Computed values

compound & space group & functional & volume [Å³ per atom] \\
\hline
Rb8KNa15Sb8Se32 & I-4 & HSEsol & 31.7 \\
Ag$_2$HgS$_3$SeSi & Pc, No. 7 & r2SCAN+rVV10 & 22.7 \\
InLa$_3$O$_6$ & Cmc2$_1$, No. 36 & r2SCAN+rVV10 & 16.3 \\
CoNb$_4$Te$_4$ & Pbam, No. 55 & r2SCAN+rVV10 & 26.0 \\